scandium manganese carbide Sc2MnC3 (Pbam, orthorhombic) by r²SCAN => mean atoms-in-molecules (AIM) basin volume for Sc 9.4 Å3, mean atoms-in-molecules (AIM) basin volume for Mn 9.9 Å3, mean atoms-in-molecules (AIM) basin volume for C 12.8 Å3